Simulation summary

Compound	Space group	Method	Result
C26H36N2O2	P-1	r2SCAN+rVV10	O-site Vzz 14.0 ×10²¹ V/m²; ηQ(O) 0.71; magnitude of e²qQ/h at the O site 8.65 MHz; O NQR frequency ν_NQR (highest line) 2.40 MHz; N-site Vzz -10.5 ×10²¹ V/m²; ηQ(N) 0.04
C9H11BBrF4FeO2Sb	P-1	r2SCAN+rVV10	Fe-site Vzz 9.26 ×10²¹ V/m²; ηQ(Fe) 0.28; Sb-site Vzz 51.1 ×10²¹ V/m²; ηQ(Sb) 0.32; magnitude of e²qQ/h at the Sb site 671 MHz; Sb NQR frequency ν_NQR (highest line) 197 MHz
W3MoTe8	P-6m2	r2SCAN+rVV10	Mo-site Vzz -7.12 ×10²¹ V/m²; ηQ(Mo) 0.00; magnitude of e²qQ/h at the Mo site 3.79 MHz; Mo NQR frequency ν_NQR (highest line) 1.14 MHz
orthorhombic C7H6BrNO	P2_12_12_1, No. 19	r2SCAN+rVV10	O-site Vzz 20.3 ×10²¹ V/m²; ηQ(O) 0.50; magnitude of e²qQ/h at the O site 12.5 MHz; O NQR frequency ν_NQR (highest line) 3.60 MHz; N-site Vzz -9.96 ×10²¹ V/m²; ηQ(N) 0.75
orthorhombic Sn2PdBa	Cmcm, No. 63	r²SCAN	Ba-site Vzz 3.55 ×10²¹ V/m²; ηQ(Ba) 0.57; magnitude of e²qQ/h at the Ba site 20.3 MHz; Ba NQR frequency ν_NQR (highest line) 10.7 MHz; Pd-site Vzz -2.60 ×10²¹ V/m²; ηQ(Pd) 0.59
NaLuZn2F8	I422	r²SCAN	F-site Vzz 5.63 ×10²¹ V/m²; ηQ(F) 0.36
hexagonal SnAlNb4C2	P-6m2, No. 187	r²SCAN	C-site Vzz 0.06 ×10²¹ V/m²; ηQ(C) 0.00
rhombohedral Ni8HfSc3	R3m, No. 160	r²SCAN	Hf-site Vzz 0.89 ×10²¹ V/m²; ηQ(Hf) 0.00; magnitude of e²qQ/h at the Hf site 72.7 MHz; Hf NQR frequency ν_NQR (highest line) 15.6 MHz
rhombohedral CrV3Nb2	R-3m, No. 166	r²SCAN	Nb-site Vzz -0.49 ×10²¹ V/m²; ηQ(Nb) 0.00; magnitude of e²qQ/h at the Nb site 3.78 MHz; Nb NQR frequency ν_NQR (highest line) 0.630 MHz; V-site Vzz 1.56 ×10²¹ V/m²; ηQ(V) 0.29
hexagonal Zn2CuCa2Sb3	P6_3/mmc, No. 194	r2SCAN+rVV10	Ca-site Vzz 0.04 ×10²¹ V/m²; ηQ(Ca) 0.00; magnitude of e²qQ/h at the Ca site 0.042 MHz; Ca NQR frequency ν_NQR (highest line) 0.009 MHz; Cu-site Vzz 6.71 ×10²¹ V/m²; ηQ(Cu) 0.00
tetragonal Al2VTa	I4/mmm, No. 139	r²SCAN	Ta-site Vzz 12.7 ×10²¹ V/m²; ηQ(Ta) 0.00; magnitude of e²qQ/h at the Ta site 975 MHz; Ta NQR frequency ν_NQR (highest line) 209 MHz; V-site Vzz 4.74 ×10²¹ V/m²; ηQ(V) 0.00
monoclinic Bi2In6Ag	P2_1/c, No. 14	r2SCAN+rVV10	Ag-site Vzz 2.09 ×10²¹ V/m²; ηQ(Ag) 0.38; Bi-site Vzz 17.7 ×10²¹ V/m²; ηQ(Bi) 0.72; magnitude of e²qQ/h at the Bi site 180 MHz; Bi NQR frequency ν_NQR (highest line) 28.7 MHz